| Formula | Space group | Case | Functional | Result |
|---|---|---|---|---|
| AsOF | Cc | +3% biaxial strain in the (100) plane, other dimensions held | PBEsol+D3(BJ) | electron effective mass m* 0.87 m_0 |
| Y3LuS4Te2 | P-1 | P-1 order with 36% unlike pairs | r2SCAN | energy relative to the C2 ordering -0.123 meV atom⁻¹ |